Calculated properties

LAK with a full core hole on r2SCAN geometries gives an O atom (neighbours Ga at 1.89 Å (which has 5 O), Ga at 2.04 Å (5 O), Zn at 2.10 Å (4 O), In at 2.23 Å (6 O)) in a-InGaZnO4 (cooling rate 3 K/ps) (sample 3, generated by quenching, no defect introduced, smeared by 1 eV, energy axis anchored to the peak position measured for ZnO) (remark: not checked against measurements; a learned potential made the glass) an O K-edge σ_abs at peak 1 of 2 of 1.25 Mb and an O K-edge XAS peak cross-section (peak 2 of 2) of 0.74 Mb.